With HSE06, we obtain for the tungsten interstitial (Wᵢ) in Al₇BN₈ [Cm] (an ordered alloy) (remark: a lower state may be missing; spin-orbit coupling matters here, and is left out; less sure for a partly filled d or f shell; a charge may not be stable; the carriers may be the host's own; the host's gap may be too narrow; this method missed its lab check) a (1−/2−) CTL above the VBM of 4.61 eV, a (1−/2−) CTL below the CBM of 0.43 eV, a (2−/3−) CTL above the VBM of 5.03 eV and a (2−/3−) CTL below the CBM of 0.01 eV. With HSE06, we obtain for the iron interstitial (Feᵢ) in normal spinel magnesium aluminum oxide (remark: a lower state may be missing; less sure for a partly filled d or f shell; the host's gap may be too narrow; this method missed its lab check) a (0/1−) CTL above the VBM of 6.84 eV and a (0/1−) CTL below the CBM of 0.34 eV.